We ran HSE06+D3(BJ) on a terminal O atom attached to only one Al near the a-Al2O3/monolayer MoS2 heterointerface (0.9 Å into the amorphous Al2O3 from interface 2, total charge 0, reaction: O-H + H′2 → O-H′ + HH′) (remark: one path at one site in one model; not checked against measurements) and found that its energy of the initial state with respect to a lone neutral passivated site and a free H2 molecule is -0.03 eV, its E_TS − [E(neutral passivated site) + E(H2, gas)] is 1.69 eV and its ΔE of the final state (reference: passivated site alone at q = 0 and free H2) is -0.03 eV. When an O dangling bond on a single Si near the SiO2/Si(001) interface (model 3) (5.3 Å into the amorphous SiO2 from interface 1, total charge 0, reaction: O-H + H′2 → O-H′ + HH′) is calculated with r²SCAN (remark: one path at one site in one model; the same calculation in HSE06 missed its lab check), the energy of the initial state with respect to a lone neutral passivated site and a free H2 molecule is 0.12 eV and the E_TS − [E(neutral passivated site) + E(H2, gas)] is 2.88 eV. When a Si dangling bond (backed by two Si and one O) near the interface of HfSiO4 on Si(001) (0.6 Å into the Si from interface 2, the lower (001) face of Si against HfSiO4, total charge 0, reaction: Si-H + H′2 → Si-H′ + HH′) is calculated with HSE (remark: one path at one site in one model; this method missed its lab check), the energy of the initial state with respect to a lone neutral passivated site and a free H2 molecule is 0.23 eV, the E_TS − [E(neutral passivated site) + E(H2, gas)] is 2.25 eV and the ΔE of the final state (reference: passivated site alone at q = 0 and free H2) is 0.22 eV. When a Ge dangling bond (backed by two Si and one Ge) near the interface of SiO2 on relaxed Si0.5Ge0.5(001) (0.5 Å into the Si0.5Ge0.5 from interface 2, total charge 0, reaction: Ge-H + H′2 → Ge-H′ + HH′) is calculated with r²SCAN (remark: one path at one site in one model; the same calculation in HSE06 missed its lab check), the energy of the initial state with respect to a lone neutral passivated site and a free H2 molecule is 0.26 eV, the E_TS − [E(neutral passivated site) + E(H2, gas)] is 2.42 eV and the ΔE of the final state (reference: passivated site alone at q = 0 and free H2) is 0.26 eV. When a Si dangling bond (backed by three Si, a centre of the Pb family) near the interface of SiO2/Si0.75Ge0.25(110) interface with the Si0.75Ge0.25 strained to Si (0.7 Å into the Si0.75Ge0.25 from interface 2, total charge 0, reaction: Si-H + H′2 → Si-H′ + HH′) is calculated with r2SCAN+rVV10 (remark: one path at one site in one model; the same calculation in HSE06 missed its lab check), the energy of the initial state with respect to a lone neutral passivated site and a free H2 molecule is 0.50 eV, the E_TS − [E(neutral passivated site) + E(H2, gas)] is 2.89 eV and the ΔE of the final state (reference: passivated site alone at q = 0 and free H2) is 0.50 eV.